Calculated properties

N12 gives pyrite-type GeN₂ a volume of 8.4 Å³/atom.
r2SCAN gives a slab cut parallel to the (101) plane of Pt₄AgCu₅ (about 8 Å thick ({501} on the underlying tetragonal axes), with Co for the outermost Cu) a workfunction of 4.83 eV.
HSE06 gives a Ru_{Cd} center in cadmium selenide [No. 225] (3.7% Ru) (remark: doubtful) a theoretical largest energy gap near the Fermi level of 0.368 eV and a theoretical ε(lowest unoccupied) − ε(highest occupied) of 0.368 eV. In the lab, undoped CdSe (phase not stated) shows a band gap of 1.7 eV (bulk macrocrystals).
r2SCAN predicts that Mg₂Y₄MnCrB₂ [No. 139] (remark: doubtful: the cell and its end members may not have kept one structure) has a ΔE_mix vs. P4/mmm MgY₂CrB and P4/mmm MgY₂MnB of -10.83 meV atom⁻¹.
r2SCAN gives Y₂Rh₃Si [No. 194] a lattice parameter along the a axis of 5.536 angstrom and a c-axis length of 7.780 angstrom.
SevenNet-l3i5 (machine-learned potential) predicts that Ca₂Rh₂Fe₂As₃P [No. 5] has a volume of 16.7 Å³/atom.
r2SCAN predicts that a 2D sheet of ordered ZrSe₁.₅Te₀.₅ [No. 12] (1 layer) has a conduction band minimum below the vacuum level of 5.03 eV.
vdW-DF3-opt2 gives a neutral In-on-Al antisite in InGaAl2N4 [I-42m] (40-atom cell, from the pure elements) an E_form of 3.25 eV.
PBEsol predicts that the WPt₅Zn₄(1 0 1) surface [No. 123] (11.0 Å film) has a surface energy σ of 2.19 J m⁻².
PET-OMAD-S (machine-learned potential) gives a neutral Geᵢ center in ordered Sn₀.₅Ge₁.₅C [No. 156] (24-atom cell, from the pure elements) an E_form of 3.66 eV.
BEEF-vdW predicts that Ni12ZnGe3 [Im-3m] has a magnetic moment per atom of 0.12 μB/atom.
PBEsol gives Au6InBi5 [R32] (remark: doubtful) a ΔE_mix vs. P63/mmc AuBi and P63/mmc AuIn of 7.175 meV atom⁻¹.